First-principles data

Calculations on Ti3NbIr [P-1] with r2SCAN yield a Bader partial charge averaged over Ti sites of 0.92 e, a Bader partial charge averaged over Nb sites of -0.31 e and a Bader partial charge averaged over Ir sites of -2.44 e.

With r²SCAN+rVV10, we obtain for PbHgGa2I8 [C2/m] a Bader partial charge averaged over Pb sites of 1.05 e, a Bader partial charge averaged over Hg sites of -0.02 e, a Bader partial charge averaged over Ga sites of 1.04 e and a Bader partial charge averaged over I sites of -0.39 e.

With r2SCAN, we obtain for Fe3Ni3Rh2 [Pmmm] a Bader partial charge averaged over Fe sites of 0.52 e, a Bader partial charge averaged over Ni sites of -0.09 e and a Bader partial charge averaged over Rh sites of -0.64 e.

Calculations on Mg2Pd3Sn [R-3m] with r2SCAN yield a Bader partial charge averaged over Mg sites of 1.56 e, a Bader partial charge averaged over Pd sites of -1.06 e and a Bader partial charge averaged over Sn sites of 0.06 e.

With r2SCAN, we obtain for Co2Rh2IrPt2 [C2/m] a Bader partial charge averaged over Co sites of 0.51 e, a Bader partial charge averaged over Rh sites of -0.01 e, a Bader partial charge averaged over Ir sites of -0.33 e and a Bader partial charge averaged over Pt sites of -0.33 e.

Calculations on Y2TeO6 [P321] with r2SCAN yield a Bader partial charge averaged over Y sites of 2.31 e, a Bader partial charge averaged over Te sites of 3.46 e and a Bader partial charge averaged over O sites of -1.35 e.

With r²SCAN+rVV10, we obtain for K4CuAuSb2 [C2/m] a Bader partial charge averaged over K sites of 0.75 e, a Bader partial charge averaged over Cu sites of -0.19 e, a Bader partial charge averaged over Au sites of -0.76 e and a Bader partial charge averaged over Sb sites of -1.02 e.

Calculations on Pt2ZnIn2 [P-3m1] with r2SCAN yield a Bader partial charge averaged over Pt sites of -1.05 e, a Bader partial charge averaged over Zn sites of 0.57 e and a Bader partial charge averaged over In sites of 0.76 e.

Calculations on FeCo3Ir [C2/m] with r2SCAN yield a Bader partial charge averaged over Fe sites of 0.45 e, a Bader partial charge averaged over Co sites of 0.16 e and a Bader partial charge averaged over Ir sites of -0.95 e.

Calculations on CaCoP4O12 [C2/c] with r²SCAN+U yield a Bader partial charge averaged over Ca sites of 1.68 e, a Bader partial charge averaged over Co sites of 1.53 e, a Bader partial charge averaged over P sites of 3.88 e and a Bader partial charge averaged over O sites of -1.56 e.

Calculations on Li2SrUF8 [I-4] with r²SCAN+U yield a Bader partial charge averaged over Li sites of 0.92 e, a Bader partial charge averaged over Sr sites of 1.73 e, a Bader partial charge averaged over U sites of 2.92 e and a Bader partial charge averaged over F sites of -0.81 e.

Calculations on ScPdSi [Pnma] with r2SCAN yield a Bader partial charge averaged over Sc sites of 1.62 e, a Bader partial charge averaged over Pd sites of -1.19 e and a Bader partial charge averaged over Si sites of -0.43 e.